Rb2CoSe2 [Ibam] by SOGGA11 (remark: not the ground state) → largest local magnetic moment (spin contribution) 2.276 μ_B
TiNbCAs [P-3m1], neutral Nb-on-As antisite, 32-atom cell, from the pure elements by DFT (r2SCAN) → energy of formation 4.10 eV
hexagonal Ca5MgSe6 [P-62m] by PET-MAD-S 1.6 (machine-learned potential) → enthalpy of formation -2.03 eV per atom
cubic TiRh7 [Fm-3m] by DFT (r2SCAN) → lattice parameter a 7.617 Å
tetragonal Zr2GaSb3 [P-4m2], Ta_Zr, site fraction 1/8 by DFT (PBEsol) → substitutional energy 1.41 eV
Ba3In2As4 [C2/m] by SG4 → average DOS within approximately ±0.4 eV of the Fermi level 0.112 states/eV per atom
cubic Ca6InO8 [Fm-3m] by DFT (PBEsol) → average DOS within approximately ±0.4 eV of the Fermi level 0.675 states/eV per atom
MgVI4, neutral Vac_I (next to 2 Mg and 1 V) in a sheet, calculated in a cell of 36 atoms by HSEsol → calculated width of the largest electronic gap close to E_F 1.427 eV, calculated HOMO-LUMO gap 1.427 eV, cell spin magnetic moment 19 μ_B, largest local magnetic moment (spin contribution) 2.975 μ_B
Pt3Ni4 [Immm], (010) surface, 5.4 Å film by DFT (PBEsol) → surface energy γ 2.45 J/m^2
rhombohedral BaTi4S8 [R-3m], neutral Ba_i, supercell size: 26 atoms, reference: pure elements by MACE-MPA-0 (machine-learned potential) → energy of formation -2.15 eV
tetragonal Sc4BiTe2Se [I4/mmm] by DFT (PBEsol) → average DOS within approximately ±0.4 eV of the Fermi level 0.602 states/eV per atom, energy relative to the composition-weighted average of Sc4BiTe3 and Sc4BiSe3 in their I4/mmm forms 13.90 meV per atom
LaSO [Cmce] by HSE06@PBE → calculated minimum direct energy gap 3.145 eV
tetragonal MgAc2O4(100) surface [I4/mmm], 9.8-Å-thick slab by DFT-LDA → electron affinity (EA) 2.04 eV
orthorhombic NbVSi(001) surface [Pnma], 3.9-Å-thick slab by DFT (r2SCAN) → average DOS within approximately ±0.2 eV of the Fermi level 0.799 states/eV per atom
monoclinic Mg2YIn3 [C2/m], Sn_In (next to 4 In, 4 Mg and 4 Y), site fraction 1/18 by HISS → average DOS within approximately ±0.4 eV of the Fermi level 0.325 states/eV per atom
cubic RuCuZn2(110) surface [Fm-3m], 6.2-Å-thick slab by DFT (PBEsol) (remark: doubtful: the average over energy may be far from the value at the Fermi level itself, and can even change the other way) → average DOS within approximately ±0.2 eV of the Fermi level 0.731 states/eV per atom
hexagonal Ca3PtGa3Sn2(10-10) surface [P-62m], 12.5-Å-thick slab by DFT (r2SCAN) → mean nearest-neighbor separation 2.815 Å, separation of the film's two opposite outermost atomic planes 11.22 Å, smallest interatomic separation 2.666 Å
Ca9Te2SeC9 [P-62m] by MGGAC (remark: doubtful) → m_e* 1.18 mₑ
monoclinic La3Co2Ge4 [C2/m], Bi_Ge (3-fold site), site fraction 1/12 by HISS → average DOS within approximately ±0.4 eV of the Fermi level 0.336 states/eV per atom
tetragonal TiIrO4(110) surface [I4_1md], 9.3-Å-thick slab by DFT (PBEsol) → electron work function 6.56 eV
orthorhombic SrIrIn2(001) surface [Cmcm], 4.0-Å-thick slab by hybrid DFT (HSE06) → average DOS within approximately ±0.2 eV of the Fermi level 0.548 states/eV per atom
Pd2Au4In3, (001) film, about 8 Å thick (on the ordered crystal's own axes), with Sn for the outermost In by sX-LDA → electron work function 4.70 eV
tetragonal V2Co2Zn(100) surface [P4/mbm], 10.1-Å-thick slab by DFT-LDA (remark: doubtful: it includes the strain energy of another functional's geometry) → surface energy γ 3.43 J/m^2
trigonal CoAg [P-3m1], Cd_Ag, site fraction 1/18 by N12 → average DOS within approximately ±0.4 eV of the Fermi level 0.789 states/eV per atom, near-E_F spin polarization -62.63 %, cell spin magnetic moment 28.99 μ_B, largest local magnetic moment (spin contribution) 1.659 μ_B
rhombohedral Ti2AlC(11-20) surface [R3m], 4.5-Å-thick slab by DFT (r2SCAN) → mean nearest-neighbor separation 2.204 Å, separation of the film's two opposite outermost atomic planes 2.954 Å, smallest interatomic separation 2.000 Å
tetragonal ScCoC2(100) surface [P4/nmm], 5.0-Å-thick slab by hybrid DFT (HSE06) → electron work function 3.85 eV
tetragonal Sr2MgZnBi4(100) surface [I-4m2], 6.8-Å-thick slab by DFT (r2SCAN) → mean nearest-neighbor separation 3.057 Å, separation of the film's two opposite outermost atomic planes 5.308 Å, smallest interatomic separation 2.706 Å
orthorhombic Ta2MoN3 [Pmc2_1], neutral V_N (next to 5 Ta), calculated in a cell of 24 atoms by r2SCAN+SOC → average DOS within approximately ±0.4 eV of the Fermi level 0.487 states/eV per atom
LiAlSe2 [I-42d], neutral Al vacancy, 32-atom cell by DFT (PBEsol) → cell spin magnetic moment 1 μ_B, largest local magnetic moment (spin contribution) 0.192 μ_B
monoclinic BaSn5Te6(010) surface [C2/m], 20.4-Å-thick slab by r2SCAN+SOC → electron affinity (EA) 4.43 eV
monoclinic Hg2SeS [P2_1/m] by PBEsol+D3 → m_e* 0.35 mₑ
tetragonal In5AsSb4(100) surface [I-4], 5.1-Å-thick slab by GAM → ionisation energy 4.30 eV